Simulation summary

## YFeSi (P4/nmm)
optB88-vdW results
mean density of states in a window of roughly ±0.2 eV centred on E<sub>F</sub>: 0.916 states/eV per atom

## TaNbMoRh (F-43m)
MS2 results
mean density of states in a window of roughly ±0.2 eV centred on E<sub>F</sub>: 0.965 states/eV per atom
average Fermi velocity: 3.577 10⁵ m/s

## Y<sub>2</sub>Ir<sub>2</sub>In (Immm), +1.5% biaxial strain in the (100) plane
MS-PBEl results
mean density of states in a window of roughly ±0.2 eV centred on E<sub>F</sub>: 0.699 states/eV per atom
elastic strain energy: 4.529 meV atom⁻¹
mean in-plane stress (negative in compression): 2.175 GPa

## ScAu<sub>4</sub> (I4/m)
LDA (VWN) results
mean density of states in a window of roughly ±0.2 eV centred on E<sub>F</sub>: 0.287 states/eV per atom

## MgLa2Y (P4mm), +1.6% biaxial strain in the (001) plane, other dimensions held
SOGGA results
mean density of states in a window of roughly ±0.2 eV centred on E<sub>F</sub>: 1.256 states/eV per atom
average Fermi velocity: 2.856 10⁵ m/s
elastic strain energy: 3.263 meV atom⁻¹
mean in-plane stress (negative in compression): 1.082 GPa

## Ba<sub>2</sub>AuCu<sub>2</sub> (R-3m)
r2SCAN+SOC results
remark: doubtful
mean density of states in a window of roughly ±0.2 eV centred on E<sub>F</sub>: 0.667 states/eV per atom

## Y<sub>2</sub>C (Cmcm)
r²SCAN results
mean density of states in a window of roughly ±0.2 eV centred on E<sub>F</sub>: 0.736 states/eV per atom
energy relative to the R-3m phase: 87.35 meV atom⁻¹

## Co2Fe (C2/c)
PBEsol+SOC results
mean density of states in a window of roughly ±0.2 eV centred on E<sub>F</sub>: 1.099 states/eV per atom
highest spin magnetic moment among all atomic sites: 2.470 μ_B
largest absolute orbital contribution to an atom's magnetic moment: 0.075 μ_B

## AgRuAu<sub>2</sub> (I-4m2)
HSE06 results
mean density of states in a window of roughly ±0.2 eV centred on E<sub>F</sub>: 0.462 states/eV per atom
spin polarization ratio near the Fermi energy: -56.79 %
Hill-averaged shear modulus G<sub>H</sub>: 31.42 GPa
aggregate Young's modulus Y (VRH): 87.69 GPa
C11: 158.8 GPa
C12: 138.0 GPa

## Pd<sub>2</sub>AuAl (P4/mmm)
HSE06 results
mean density of states in a window of roughly ±0.2 eV centred on E<sub>F</sub>: 0.247 states/eV per atom
average Fermi velocity: 10.52 10⁵ m/s

## BaMgZn (P4/nmm)
r²SCAN results
remark: doubtful: the average over energy may be far from the value at the Fermi level itself, and can even change the other way
mean density of states in a window of roughly ±0.2 eV centred on E<sub>F</sub>: 0.748 states/eV per atom

## LaTaSbO (P4/nmm)
PBEsol+U results
mean density of states in a window of roughly ±0.2 eV centred on E<sub>F</sub>: 0.581 states/eV per atom